crystal, system, functional, remark, n-type Schottky barrier for P away from the electrode relative to P toward it [eV]
"Mo/o-Hf0.5Zr0.5O2/Mo stack in short circuit ((001)-oriented Pca2_1 film, (110)-oriented metal)", "8 cation planes thick, ordered alloy, bcc Mo strained to fit the film, abrupt single-domain model, polarization counted from cubic fluorite, with Ta in place of the metal of the electrode's first plane at its top interface, at the top electrode", LDA on r2SCAN+rVV10 geometries, the same calculation in r2SCAN+rVV10 missed its lab check; includes any change in the interface's bonding, 0.08